Compound & Space group & Method & Shortest Mo–X distance (X any atom) [angstrom] \\
\hline
monoclinic MoAg & P2$_{1}$/m, no. 11 & PBEsol & 2.565 \\